First-principles data

Formula  System  Theory  Remark  Result
neutral Cs atom interacting with a neutral La atom in vacuum  lowest-energy state found, zero impact parameter, as a function of c.m. collision energy  scalar-relativistic LDA  not checked against measurements  distance of closest approach r_0 at E = 1 eV 2.460 Å; distance of closest approach r_0 at E = 3 eV 2.282 Å; distance of closest approach r_0 at E = 10 eV 2.008 Å; distance of closest approach r_0 at E = 30 eV 1.706 Å; distance of closest approach r_0 at E = 100 eV 1.355 Å; distance of closest approach r_0 at E = 300 eV 1.032 Å
neutral He atom interacting with a neutral V atom in vacuum  lowest-energy state found, zero impact parameter, as a function of c.m. collision energy  scalar-relativistic Hartree-Fock  not checked against measurements  distance of closest approach r_0 at E = 1 eV 1.755 Å; distance of closest approach r_0 at E = 3 eV 1.378 Å; distance of closest approach r_0 at E = 10 eV 1.082 Å; distance of closest approach r_0 at E = 30 eV 0.820 Å; distance of closest approach r_0 at E = 100 eV 0.548 Å; distance of closest approach r_0 at E = 300 eV 0.3676 Å
an isolated pair of neutral Al atoms  lowest electronic state found, head-on collision, by centre-of-mass energy  scalar-relativistic LDA  not checked against measurements  distance of closest approach r_0 at E = 1 eV 1.814 Å; distance of closest approach r_0 at E = 3 eV 1.690 Å; distance of closest approach r_0 at E = 10 eV 1.443 Å; distance of closest approach r_0 at E = 30 eV 1.121 Å; distance of closest approach r_0 at E = 100 eV 0.808 Å; distance of closest approach r_0 at E = 300 eV 0.592 Å
an isolated pair of neutral He and Mo atoms  lowest electronic state found, head-on collision, by centre-of-mass energy  scalar-relativistic PBE0  not checked against measurements  distance of closest approach r_0 at E = 1 eV 1.830 Å; distance of closest approach r_0 at E = 3 eV 1.494 Å; distance of closest approach r_0 at E = 10 eV 1.163 Å; distance of closest approach r_0 at E = 30 eV 0.901 Å; distance of closest approach r_0 at E = 100 eV 0.638 Å; distance of closest approach r_0 at E = 300 eV 0.4432 Å
neutral Ar atom interacting with a neutral As atom in vacuum  lowest-energy state found, zero impact parameter, as a function of c.m. collision energy  scalar-relativistic r²SCAN  not checked against measurements  distance of closest approach r_0 at E = 1 eV 2.507 Å; distance of closest approach r_0 at E = 3 eV 2.007 Å; distance of closest approach r_0 at E = 10 eV 1.605 Å; distance of closest approach r_0 at E = 30 eV 1.320 Å; distance of closest approach r_0 at E = 100 eV 1.021 Å; distance of closest approach r_0 at E = 300 eV 0.750 Å
neutral Sr atom interacting with a neutral Xe atom in vacuum  lowest-energy state found, zero impact parameter, as a function of c.m. collision energy  scalar-relativistic ωB97M-V  not checked against measurements  distance of closest approach r_0 at E = 1000 eV 0.705 Å; distance of closest approach r_0 at E = 3000 eV 0.4965 Å
neutral Ti atom interacting with a neutral Br atom in vacuum  lowest-energy state found, zero impact parameter, as a function of c.m. collision energy  scalar-relativistic CCSD(T)  not checked against measurements  distance of closest approach r_0 at E = 1000 eV 0.546 Å
neutral Br atom interacting with a neutral I atom in vacuum  lowest-energy state found, zero impact parameter, as a function of c.m. collision energy  scalar-relativistic PBE0  not checked against measurements  distance of closest approach r_0 at E = 1000 eV 0.685 Å; distance of closest approach r_0 at E = 3000 eV 0.4805 Å